{"formula": "PtFe₂BC", "sg": "Cmcm", "xc": "PBE", "ΔE_f [eV per atom]": 0.17}
{"formula": "GaAlSe3", "sg": "Cm", "xc": "PBE+D3", "calculated bandgap [eV]": 0.73}
{"formula": "Hf2Zr2C3N", "sg": "R-3m", "case": "-1% biaxial strain in the (0001) plane", "xc": "r²SCAN", "average volume per atom [Å³/atom]": 12.4}
{"formula": "8H-ZnS", "xc": "LDA", "reciprocal of the direction-averaged inverse hole effective mass [m0]": 0.398, "observed": "ZnS (phase not stated): hole mass 0.58 m_e"}